PET-OMat-S (machine-learned potential) predicts that Ni5Pd in P4/mmm, no. 123 has a B_0 of 195 GPa.
r2SCAN predicts that Na2MgH4 in I4/mmm, no. 139 has a B_0 of 33 GPa.
PBEsol gives IrCu15 in P-6m2 a B_0 of 178 GPa.
r2SCAN gives BaIrCu2 in R-3m, no. 166 a B_0 of 80 GPa.
EAM (force field) gives Fe3Pd2Pt4Ni3 in P2/m a B_0 of 202 GPa.
MACE-MPA-0 (machine-learned potential) gives ScCuNiGe2 in I-4m2 a B_0 of 119 GPa.
MACE-MPA-0 (machine-learned potential) gives FePdNi4 in C2/m, no. 12 a B_0 of 191 GPa.
PBEsol predicts that TiPdGe in Pnma, no. 62 has a B_0 of 170 GPa.
SevenNet-l3i5 (machine-learned potential) predicts that Ni9AuPb2 in P4/mmm, no. 123 has a B_0 of 154 GPa.
r2SCAN predicts that Ga2Al4P3As3 in P3m1, no. 156 has a B_0 of 82 GPa.
PET-OMat-S (machine-learned potential) predicts that GePb4C4Sn in I-4, no. 82 has a B_0 of 73 GPa.
r2SCAN gives Zr8Ru3Pd in P4/mmm, no. 123 a B_0 of 139 GPa.